formula  symmetry  method  volume [Å³/atom]
orthorhombic RuNiGe₂  Pmn2₁  PET-OMat-S (machine-learned potential)  14.5
rhombohedral Sc₂SeTe₂  R-3m  PBE+D3(BJ)  25.9